Formula; Space group; System; Theory; Remark; Closest fluorine–niobium distance, charge state +3 [angstrom]; Closest fluorine–lithium distance, charge state +2 [angstrom]; Closest fluorine–lithium distance, charge state +1 [angstrom]
rhombohedral LiNbO3; R3c; F at an interstitial site (F(i)); r²SCAN; "the guest may have taken a host atom's site; this charge state isn't settled"; 2.10; 2.09; 2.05